Computed values

Q: What does SevenNet-0 (machine-learned potential) give for MgSiN$_{2}$ in R3m, no. 160 (+3% biaxial strain parallel to (0001))?
A: The volume is 12 A^3/atom.

Q: What does rev-vdW-DF2 give for GeBiSb$_{3}$Te$_{7}$ in P3m1, no. 156?
A: The lattice parameter a is 4.327 Å, the length of lattice vector c is 23.67 Å, the density ρ is 6.664 g/cm^3 and the average nearest-neighbor distance is 3.043 Å.